Calculated properties

formula  symmetry  method  real part ε1 of the complex permittivity for 633 nm light  imaginary part of the dielectric function at 633 nm
ZrNb2  I4/mmm  r²SCAN  -7.2  21